First-principles data

dissociation of adsorbed SiH3N(CH3)2 into adsorbed SiH2N(CH3)2 and adsorbed H on the Si-terminated (011) surface of IrSi (b < a < c setting) precovered with 19.1 Ir per nm², periodic surface cell of 1.57 square nanometres
functional: rev-vdW-DF2
remark: the saddle is mainly another motion than the bond's breaking
silicon-hydrogen distance in the activated complex (bond being broken): 1.52 Å
magnitude of the TS imaginary frequency with the slab atoms held fixed: 63 cm^-1
net QTAIM charge on the adsorbate in the transition state: 0.25 e
zero-point energy correction to the forward activation energy: -0.03 eV